Computed values

At the PW6B95-D3(BJ)//ωB97X-D3(BJ) level, the Cu + SiCl$_3$I product channel of the gas-phase CuI + SiCl$_3$ reaction (remark: the same calculation in ωB97M-V missed its lab check on activation energies; the saddle lies below the separated products) shows an enthalpy barrier at 298 K with respect to the free reactants on the doublet potential energy surface of -42.1 kJ mol⁻¹.

At the r2SCAN with HSE06 band edges level, Pt replacing Ga in cubic gallium arsenide (remark: unreliable, as a larger cell changes the relaxation energy greatly) shows a relaxation energy E$_{rel}$ (hole capture, initial charge -1) of 0.14 eV.

According to r2SCAN meta-GGA, an O atom (bonded to 1 Ga and 2 Zn; to 1 Ga and 3 Zn without the defect; 2.91 Å from the defect) at an O vacancy (charge +2; the missing O was bonded to 1 Ga and 3 Zn; nearest metals Zn at 2.1 Å, Zn at 2.3 Å, Zn at 2.5 Å, Ga at 3.1 Å and Zn at 3.3 Å) in amorphous Ga-Zn-O with Ga:Zn = 1:2 (remark: such values missed their lab check; a learned potential made the glass; includes a lasting rearrangement of the glass) has a ¹⁷O quadrupole coupling constant (C_Q) of 4.26 MHz and a quadrupolar asymmetry parameter η$_Q$ of 0.86.

According to r2SCAN on HSE06 geometries, the N-B pair (N$_{C}$–B$_{C}$) in 3C-silicon carbide [F$\bar{4}$3m] (3C polytype, charge +1, spin 1/2, about Cs symmetry, nucleus: C with 4 Si at 1.87 to 1.89 Å, 3.1 Å from the atom with the most spin, mean of 2 alike) (remark: in a test radical the isotropic part was over 25% off the all-electron value) has an A$_{iso}$(¹³C) of 3.96 MHz and a ¹³C anisotropic hyperfine parameter b (A∥ = a + 2b) of 2.60 MHz.

At the PBEsol + a Boltzmann size-effect model level, ScPtGa [Pnma] (averaged over orientations, single crystal with fully diffuse surfaces) (remark: not checked against measurements; its bulk resistivity comes from a calculation that missed its lab check) shows a resistivity of a 5 nm wide square wire at 295 K of 63.2 μΩ cm, a resistivity of a 10 nm wide square wire at 295 K of 46.8 μΩ cm, a resistivity of a 20 nm wide square wire at 295 K of 38.7 μΩ cm and a resistivity of a 50 nm wide square wire at 295 K of 34.1 μΩ cm.

According to DFT (PBEsol), the band of the O-H stretch of hydrogen-bonded OH bonded to Si (the higher in wavenumber of 2 such; one mode per cell) at the reacting site after the step (O)2Hf(NEtMe)2* + H2O → (O)2Hf(NEtMe)(OH)* + HNEtMe (earlier: Hf(NEtMe)4 binds at O-H and loses NEtMe as HNEtMe, then the grafted group loses NEtMe as HNEtMe to another O-H) on amorphous SiO$_2$ with 4.1 OH/nm² (simulation cell of 1.5 nm²) (remark: not checked against measurements; one small patch, and a learned potential made the glass; the product may have lower forms; rough, from few k-points) has a total in-plane IR intensity per cell (both components added) of 1900 km/mol.

At the HSE06 ΔSCF on r2SCAN+rVV10 geometries level, an N atom (bonded to 2 C and Zr; one of 2 alike) of intact adsorbed ZrCp(NMe2)3 on non-crystalline Si$_3$N$_4$ functionalized with NH$_2$ at 4.3 groups/nm² and NH at 4.3 groups/nm² (surface coverage 0.86 nm⁻²) (remark: not checked against measurements; one small patch, and a learned potential made the glass; the surface is metastable, as it has a lower form; partly dissociated, with a bond stretched by over 18%; a bond of the surface opens) shows a N 1s chemical shift relative to N bonded to 2 C and Zr in gaseous cyclopentadienyltris(dimethylamido)zirconium, averaged over 3 such atoms of -0.45 eV.

According to PBEsol on r2SCAN geometries, vacancy-assisted Cu migration in trinickel silicide (Ni$_3$Si) [Pm$\bar{3}$m] (substitutional on the Ni site, paired with V_Ni) (remark: not checked against measurements) has a solute–vacancy binding energy (positive = attractive) of 0.07 eV.